Computed values

| Crystal | Theory | Remark | ΔE_rxn (species adsorbed separately) [eV] |
|---|---|---|---|
| elementary step CHCHCH* + * → C2H2* + CH* on Pt(111) | RPBE//rev-vdW-DF2 | not checked against measurements | -0.44 |
| the reaction SiH2I* → SiHI* + H* on Si/Ti-terminated Ti5Si3(0001) | r²SCAN+rVV10//rev-vdW-DF2 | not checked against measurements; run without spin, with rev-vdW-DF2's change with spin added; the program warned about an electronic state | -0.86 |